silicon (100) surface in the 2×1 reconstruction with one hydrogen atom bonded to each dimer atom, surface Si atom (bonded to 3 Si, and to Si of the adsorbate; level with the adsorbate-free surface's top heavy atom) beside the adsorbed product of the step Si-H* + Si2Cl6 → Si-Si(SiCl3)Cl2* + HCl (SiCl3 = trichlorosilyl), surface concentration Γ = 0.85 nm⁻² / r2SCAN ΔSCF on r2SCAN+rVV10 geometries (remark: its lab check passed, but had no case like this; the product may have lower forms) / Si 2p3/2 core-level binding energy (CLBE, from the surface's pre-adsorption vacuum level, aligned to one measured peak): 104.06 eV / Si 2p3/2 CLS relative to the substrate component: 0.21 eV / Si 2p3/2 XPS shift due to initial-state effects, measured from the substrate's own peak: 0.13 eV / ΔBE_final(Si 2p3/2) vs. substrate peak: 0.08 eV